DFT results

We ran HSE on the MgYPt4Al2(11-20) surface (R-3m) (10.7 Å thick) and found that its N(E) within ~0.2 eV of E_F is 0.352 states/eV per atom.
When La2Pd4As3P (P-4m2) is calculated with HISS, the N(E) within ~0.4 eV of E_F is 0.263 states/eV per atom.
We ran SevenNet-l3i5 (machine-learned potential) on Al5P2As2Sb (R3m) and found that its ΔE_f is -0.46 eV/atom.
We ran r²SCAN+D3(BJ)-ATM on the v_{As}^× defect in Cs2K2HgAs2 (R-3m) (calculated in a cell of 28 atoms) (remark: doubtful) and found that its total spin moment m_s of the cell is 0.499 μ_B and its max. atomic spin moment m_s is 0.014 μ_B.